First-principles data

With harmonic transition-state theory on optB88-vdW//rev-vdW-DF2, we obtain for the reaction MoCp2Cl* → MoCp2* + Cl* on Mo(110) (remark: the same calculation in rev-vdW-DF2 missed its lab check on barriers; the barrier may be far too high, as the path may not begin at the reactant's lowest pose) a log10(k_f/s⁻¹) at 200 °C of 7.9, a log10(k_f/s⁻¹) at 300 °C of 8.9, a log10(k_f/s⁻¹) at 400 °C of 9.7 and a log10 of the reverse reaction rate per site in s⁻¹ at unit coverages and 300 °C of 5.8. Calculations on the reaction C2H6* → 2 CH3* on Cu(111) with harmonic transition-state theory on r2SCAN+rVV10//rev-vdW-DF2 (remark: the same calculation in rev-vdW-DF2 missed its lab check on barriers) yield a log10(k_f/s⁻¹) at 200 °C of -18.1, a log10(k_f/s⁻¹) at 300 °C of -13.0, a log10(k_f/s⁻¹) at 400 °C of -9.3, a log10 of the reverse reaction rate per site in s⁻¹ at unit coverages and 300 °C of -5.7 and a log10 of the fraction of gas-phase collisions with the surface that lead to reaction at 300 °C of -24.3. With harmonic transition-state theory on optB88-vdW//rev-vdW-DF2, we obtain for CHCHCHCHC(ads) → CHCHCHC(ads) + CH(ads) on Rh(111) (remark: the same calculation in rev-vdW-DF2 missed its lab check on barriers) a log10(k_f/s⁻¹) at 200 °C of 1.7, a log10(k_f/s⁻¹) at 300 °C of 3.7, a log10(k_f/s⁻¹) at 400 °C of 5.2 and a log10 of the reverse reaction rate per site in s⁻¹ at unit coverages and 300 °C of 4.0. Calculations on the reaction SiCH3* → CH3* + Si* on Ru/Si-terminated CsCl-type RuSi(110) with harmonic transition-state theory on RPBE//rev-vdW-DF2 yield a log10(k_f/s⁻¹) at 200 °C of -5.7, a log10(k_f/s⁻¹) at 300 °C of -2.6, a log10(k_f/s⁻¹) at 400 °C of -0.4 and a log10 of the reverse reaction rate per site in s⁻¹ at unit coverages and 300 °C of 7.9. Calculations on the reaction CH2CCHC* → CH2C* + CHC* on Si-terminated PtSi(011) (axes b < a < c) with harmonic transition-state theory on rev-vdW-DF2 (remark: this method missed its lab check on barriers) yield a log10(k_f/s⁻¹) at 200 °C of -3.8, a log10(k_f/s⁻¹) at 300 °C of -0.5 and a log10(k_f/s⁻¹) at 400 °C of 1.8. Calculations on WOF* → WF* + O* on the Si-terminated tetragonal WSi2(112) surface with harmonic transition-state theory on RPBE//rev-vdW-DF2 yield a log10(k_f/s⁻¹) at 200 °C of 1.4, a log10(k_f/s⁻¹) at 300 °C of 3.5 and a log10(k_f/s⁻¹) at 400 °C of 4.9. With harmonic transition-state theory on RPBE//rev-vdW-DF2, we obtain for the elementary step CH3CCHCCH* → CH2CCHCCH* + H* at the Co/Si-terminated (100) surface of CoSi a log10(k_f/s⁻¹) at 200 °C of 3.1, a log10(k_f/s⁻¹) at 300 °C of 4.8, a log10(k_f/s⁻¹) at 400 °C of 6.0 and a log10 of the reverse reaction rate per site in s⁻¹ at unit coverages and 300 °C of 9.8. Calculations on the reaction Ru(CH2CHCHCH2)(PhEt)* → Ru(PhEt)* + CH2CHCHCH2* on Ru(0001) precovered with 7.5 NH per nm² (1.59 nm² cell, PhEt: ethylbenzene) with harmonic transition-state theory on RPBE//rev-vdW-DF2 (remark: a lower path may have been missed; only an estimate, as no saddle converged; may be too fast, as any rise to the separated fragments isn't counted; the reactant is unbound in this method, so this means little) yield a log10(k_f/s⁻¹) at 200 °C of 7.1, a log10(k_f/s⁻¹) at 300 °C of 8.7 and a log10(k_f/s⁻¹) at 400 °C of 9.8. Calculations on the reaction SiN(CH3)2* → N(CH3)2* + Si* on Si-terminated hexagonal MoSi2(10-11) with harmonic transition-state theory on r2SCAN+rVV10//rev-vdW-DF2 (remark: the same calculation in rev-vdW-DF2 missed its lab check on barriers) yield a log10(k_f/s⁻¹) at 200 °C of 2.8, a log10(k_f/s⁻¹) at 300 °C of 4.4, a log10(k_f/s⁻¹) at 400 °C of 5.6 and a log10 of the reverse reaction rate per site in s⁻¹ at unit coverages and 300 °C of 5.0. With harmonic transition-state theory on r2SCAN+rVV10//rev-vdW-DF2, we obtain for the reaction Ni(tmeda)Cl* → Ni(tmeda)* + Cl* on Ni/Si-terminated NiSi(111) (tmeda: tetramethylethylenediamine) (remark: the same calculation in rev-vdW-DF2 missed its lab check on barriers; no saddle, as the path falls straight to the products) a log10(k_f/s⁻¹) at 200 °C of 12.3, a log10(k_f/s⁻¹) at 300 °C of 12.4, a log10(k_f/s⁻¹) at 400 °C of 12.4 and a log10 of the reverse reaction rate per site in s⁻¹ at unit coverages and 300 °C of 4.6. Calculations on the reaction Al(N(CH3)2)Cl2* → Al(N(CH3)2)Cl* + Cl* on Al/Co-terminated CoAl(110) with harmonic transition-state theory on optB88-vdW//rev-vdW-DF2 (remark: the same calculation in rev-vdW-DF2 missed its lab check on barriers) yield a log10(k_f/s⁻¹) at 200 °C of 12.0, a log10(k_f/s⁻¹) at 300 °C of 12.1, a log10(k_f/s⁻¹) at 400 °C of 12.2, a log10 of the reverse reaction rate per site in s⁻¹ at unit coverages and 300 °C of 9.9 and a log10 of the fraction of gas-phase collisions with the surface that lead to reaction at 300 °C of 0.0. Calculations on the reaction Ti(N(CH3)2)(NH2)(Cp)* → Ti(NH2)(Cp)* + N(CH3)2* on N/Ti-terminated TiN(100) with harmonic transition-state theory on optB88-vdW//rev-vdW-DF2 (remark: the same calculation in rev-vdW-DF2 missed its lab check on barriers) yield a log10(k_f/s⁻¹) at 200 °C of -2.7, a log10(k_f/s⁻¹) at 300 °C of 0.1, a log10(k_f/s⁻¹) at 400 °C of 2.0 and a log10 of the reverse reaction rate per site in s⁻¹ at unit coverages and 300 °C of 6.7. With harmonic transition-state theory on optB88-vdW//rev-vdW-DF2, we obtain for the surface reaction SiI(ads) + H(ads) → HI(ads) + Si(ads) on Si-terminated IrSi(011) (lattice parameters b < a < c) (remark: the same calculation in rev-vdW-DF2 missed its lab check on barriers; an adsorbate has partly split; no saddle, and the path may rise further) a log₁₀(k_1/s⁻¹), forward step, per site with θ = 1 for each adsorbed reactant, T = 200 °C of 0.3, a log₁₀(k_1/s⁻¹), forward step, per site with θ = 1 for each adsorbed reactant, T = 300 °C of 2.6 and a log₁₀(k_1/s⁻¹), forward step, per site with θ = 1 for each adsorbed reactant, T = 400 °C of 4.2. Calculations on the reaction TiI* → Ti* + I* on Si-terminated C54-TiSi2(111) with harmonic transition-state theory on optB88-vdW//rev-vdW-DF2 (remark: the same calculation in rev-vdW-DF2 missed its lab check on barriers) yield a log10(k_f/s⁻¹) at 200 °C of 2.9, a log10(k_f/s⁻¹) at 300 °C of 4.5, a log10(k_f/s⁻¹) at 400 °C of 5.7 and a log10 of the reverse reaction rate per site in s⁻¹ at unit coverages and 300 °C of 12.4. Calculations on the reaction CH3CH(CH2)CH3* → CH3C(CH2)CH3* + H* on Al-terminated Al3Ta(110) with harmonic transition-state theory on r2SCAN+rVV10//rev-vdW-DF2 (remark: the same calculation in rev-vdW-DF2 missed its lab check on barriers) yield a log10(k_f/s⁻¹) at 200 °C of 3.7, a log10(k_f/s⁻¹) at 300 °C of 5.4, a log10(k_f/s⁻¹) at 400 °C of 6.6 and a log10 of the reverse reaction rate per site in s⁻¹ at unit coverages and 300 °C of 9.9. Calculations on the reaction SiH2Cl2* → SiHCl2* + H* on Si-terminated CoSi2(111) precovered with 6.3 CH2CHCH2 per nm² (slab area 1.12 × 10⁻¹⁴ cm² per cell) with harmonic transition-state theory on rev-vdW-DF2 (remark: this method missed its lab check on clean surfaces' barriers; the surface itself rearranges; the search may have missed a lower arrangement of the layer; the barrier may be too low, as DFT didn't follow the whole path; a lower path may have been missed) yield a log10(k_f/s⁻¹) at 200 °C of -9.3, a log10(k_f/s⁻¹) at 300 °C of -5.7, a log10(k_f/s⁻¹) at 400 °C of -3.1 and a log10 of the reactive sticking probability at 300 °C, assuming no blocking by the layer of -18.1. With harmonic transition-state theory on optB88-vdW//rev-vdW-DF2, we obtain for the bond scission of adsorbed SiHCl3 that gives SiHCl2* and Cl* on cobalt (0001) (remark: the same calculation in rev-vdW-DF2 missed its lab check on barriers; it probably has a faster way to split; the saddle is mainly another motion than the bond's breaking; a reactant or product has no intact minimum; further bonds break past the saddle) a log10(k_f/s⁻¹) at 200 °C of 7.5, a log10(k_f/s⁻¹) at 300 °C of 8.4, a log10(k_f/s⁻¹) at 400 °C of 9.0 and a log10 of the fraction of gas-phase collisions with the surface that lead to reaction at 300 °C of -3.2. With harmonic transition-state theory on rev-vdW-DF2, we obtain for CHC* → CH* + C* on Si-terminated NiSi2(111) (remark: this method missed its lab check on barriers; the surface itself rearranges) a log10(k_f/s⁻¹) at 200 °C of -11.3, a log10(k_f/s⁻¹) at 300 °C of -7.1, a log10(k_f/s⁻¹) at 400 °C of -4.1 and a log10 of the reverse reaction rate per site in s⁻¹ at unit coverages and 300 °C of 4.5. With harmonic transition-state theory on r2SCAN+rVV10//rev-vdW-DF2, we obtain for the loss of one N(CH3)2 ligand from Al(N(CH3)2)3Cl* to form Al(N(CH3)2)2Cl* + N(CH3)2* on the Al-terminated Al3Ti(110) facet (remark: the same calculation in rev-vdW-DF2 missed its lab check on barriers) a log10(k_f/s⁻¹) at 200 °C of 8.5, a log10(k_f/s⁻¹) at 300 °C of 9.3, a log10(k_f/s⁻¹) at 400 °C of 9.9 and a log10 of the reverse reaction rate per site in s⁻¹ at unit coverages and 300 °C of -0.3. With harmonic transition-state theory on RPBE//rev-vdW-DF2, we obtain for the reaction Ir(acac)(CO)2* → Ir(CH3C(O)CC(CH3)O)(CO)2* + H* on Ir(111) precovered with 1.2 acac per nm² (1.61 nm² cell, acac: acetylacetonate) (remark: may be too fast, as any rise to the separated fragments isn't counted) a log10(k_f/s⁻¹) at 200 °C of 1.2, a log10(k_f/s⁻¹) at 300 °C of 3.1, a log10(k_f/s⁻¹) at 400 °C of 4.5 and a log10 of the reactive sticking probability at 300 °C, assuming no blocking by the layer of -13.3. Calculations on F atom transfer from adsorbed SiHF to the Si-terminated NbSi2(10-12) surface, leaving SiH* with harmonic transition-state theory on r2SCAN+rVV10//rev-vdW-DF2 (remark: the same calculation in rev-vdW-DF2 missed its lab check on barriers; the surface itself rearranges) yield a log10(k_f/s⁻¹) at 200 °C of 4.8, a log10(k_f/s⁻¹) at 300 °C of 6.2, a log10(k_f/s⁻¹) at 400 °C of 7.2 and a log10 of the reverse reaction rate per site in s⁻¹ at unit coverages and 300 °C of 4.7. Calculations on the reaction NH3* + I* → NH2* + HI* on Si-terminated ZrSi2(021) (axes c < a < b) with harmonic transition-state theory on optB88-vdW//rev-vdW-DF2 (remark: the same calculation in rev-vdW-DF2 missed its lab check on barriers) yield a log₁₀(k_1/s⁻¹), forward step, per site with θ = 1 for each adsorbed reactant, T = 200 °C of -0.5, a log₁₀(k_1/s⁻¹), forward step, per site with θ = 1 for each adsorbed reactant, T = 300 °C of 1.8, a log₁₀(k_1/s⁻¹), forward step, per site with θ = 1 for each adsorbed reactant, T = 400 °C of 3.4 and a log10 of the reverse reaction rate per site in s⁻¹ at unit coverages and 300 °C of 8.1. With harmonic transition-state theory on rev-vdW-DF2, we obtain for Al(CH3)2Cl* → Al(CH3)Cl* + CH3* on Al-terminated θ-CuAl2(001) (remark: this method missed its lab check on barriers) a log10(k_f/s⁻¹) at 200 °C of 8.2, a log10(k_f/s⁻¹) at 300 °C of 8.8, a log10(k_f/s⁻¹) at 400 °C of 9.3, a log10 of the reverse reaction rate per site in s⁻¹ at unit coverages and 300 °C of 8.0 and a log10 of the fraction of gas-phase collisions with the surface that lead to reaction at 300 °C of 0.0. With harmonic transition-state theory on optB88-vdW//rev-vdW-DF2, we obtain for the elementary step CH2NH* → CH2* + NH* on Al3Sc(111) with mixed Al/Sc termination (remark: the same calculation in rev-vdW-DF2 missed its lab check on barriers) a log10(k_f/s⁻¹) at 200 °C of 3.7, a log10(k_f/s⁻¹) at 300 °C of 5.5, a log10(k_f/s⁻¹) at 400 °C of 6.7, a log10 of the reverse reaction rate per site in s⁻¹ at unit coverages and 300 °C of -5.5 and a log10 of the fraction of gas-phase collisions with the surface that lead to reaction at 300 °C of 0.0.